{"compound": "glassy Ti-Nb-Hf-O (cation ratio Ti:Nb:Hf = 69:19:12)", "method": "r2SCAN+rVV10", "remark": "a learned potential made the glass", "volumetric mass density [g/cm^3]": 4.79}
{"compound": "amorphous In95Si5 oxide", "method": "r2SCAN+rVV10", "remark": "a learned potential made the glass; this method failed its lab check; its conductivities tend to be low", "Allen–Feldman (AF) thermal conductivity at T = 300 K [W/mK]": 0.755, "thermal diffusivity (300 K) [mm²/s]": 0.309}